{"formula": "pristine (101) facet of anatase TiO2", "case": "ligand transfer O* + CF4 → O-CF3* + F*, which hands F to a top Ti atom (originally bonded to 5 O), surface area of 1.55 nm² per cell", "xc": "r2SCAN+rVV10", "F-Ti separation at the saddle point (bond formed in the reaction) [angstrom]": 1.94, "C-O separation at the saddle point (bond formed in the reaction) [angstrom]": 2.14, "interatomic C-F distance in the activated complex (bond cleaved by the reaction) [angstrom]": 2.03, "lower bound on the imaginary frequency of the transition state [1/cm]": 355}